Calculated properties

formula; symmetry; case; theory; remark; result
t-ZrO₂; -; substitutional rhodium impurity at the zirconium site; DD-RSH-CAM; further charges may be stable; "transition level above valence band (+3/+2) 0.94 eV; transition level below conduction band (+3/+2) 5.72 eV; transition level above valence band (+2/0) 2.26 eV; transition level below conduction band (+2/0) 4.40 eV; transition level above valence band (0/-1) 2.77 eV; transition level below conduction band (0/-1) 3.89 eV"
Li2CuO2; C2/m; (20-1) surface, ending in Li over O, from the bulk band edges; r2SCAN; -; ionization potential 3.31 eV
SrLaInO4; Pca21; Li on Sr's site; r2SCAN with HSE06 band edges; further charges may be stable; "zero phonon line (electron capture at charge 0) 3.38 eV; relaxation energy (electron capture at charge 0) 1.14 eV; mean phonon energy (electron capture at charge 0) 44 meV; lower bound on the Huang Rhys factor (electron capture at charge 0) 25.9; classical barrier to nonradiative capture (electron capture at charge 0) 1.10 eV; emission peak if radiative (electron capture at charge 0) 2.24 eV"
YCu₂; Imma, No. 74; dilute Ca impurity; r2SCAN; it replaces Y; "heat of solution at saturation 0.17 eV; change of volume 1.0 Å³ per solute atom"
C₁₂H₁₂CdO₆; C222₁, No. 20; (011) surface plane, terminated by H over HO, from the bulk band edges; HSE06; -; electron affinity 2.88 eV
Ca₂NiAl₃; P6₃/mmc, No. 194; (10-11) surface plane, terminated by a half-occupied layer of Ni over Al; r2SCAN; -; work function 3.02 eV
MgHg₂Te₃; Cc, No. 9; (010) surface plane, terminated by Hg₂Te₂ over MgHgTe₂, from the bulk band edges; r2SCAN+rVV10; -; electron affinity 4.76 eV
calcium ferrite-type CaAl₂O₄; -; (101) surface plane, terminated by O (out of AlO) over a half-occupied layer of O, Al (out of AlO) and Ca; r2SCAN; -; surface energy 1.73 J/m²